Simulation summary

Within r²SCAN on r²SCAN+rVV10 geometries, a polar o-phase (Pca21) Hf0.5Zr0.5O2 (111) film with 8 layers of metal ions and vacuum on both sides (polar axis c, Hf and Zr in alternate planes, with 4 × (O replaced by 2 F) on each face per 45 Å² cell) (remark: not checked against measurements; includes the effect of the field from its faces' net charge) is found to have a surface excess energy per unit area, averaged over the top and bottom surfaces and referenced to the crystal and free HF and H2O at 0 K of -1.026 J/m² and a formation energy relative to bulk monoclinic P21/c and gas-phase HF and H2O at 0 K of -127.1 meV per cation.